Calculated properties

When InAlSb2 (No. 115) (temperature: 600, carriers: electrons, doping: 19) is calculated with phonons at Γ and the response to a field (r2SCAN+rVV10), the static dielectric constant used in AMSET is 13.7 and the effective polar optical phonon energy is 25 meV.